Simulation summary

Crystal & Symmetry & Case & Method & Remark & Work function [eV] \\
\hline
MgCo$_4$Ge$_6$ & #121 & (001)-oriented surface, film thickness 12.9 Å & vdW-DF3-opt2 & - & 5.10 \\
La$_3$Co & #62 & (001)-oriented surface, film thickness 13.0 Å & r2SCAN & - & 2.54 \\
VMo$_2$C$_2$ & #166 & (11$\bar{2}$0)-oriented surface, film thickness 7.4 Å & r2SCAN & - & 4.06 \\
AgZn2Ga & P4/mmm & (110) surface, 7.2 Å film & HSE06 & - & 4.36 \\
Ir$_5$Pt & #65 & (100)-oriented surface, film thickness 3.8 Å & vdW-DF-cx & - & 5.67 \\
BaIrPdIn$_2$ & #129 & (100)-oriented surface, film thickness 4.7 Å & PBEsol & - & 2.68 \\
BaMgCu2 & P63/mmc & (11-20) surface, 9.0 Å film & r2SCAN+rVV10+SOC & - & 2.94 \\
Co$_5$Pd & #164 & (11$\bar{2}$0)-oriented surface, film thickness 7.6 Å & HSE06 & doubtful: the run may have ended in a false, metastable or unconverged electronic or spin state & 4.38 \\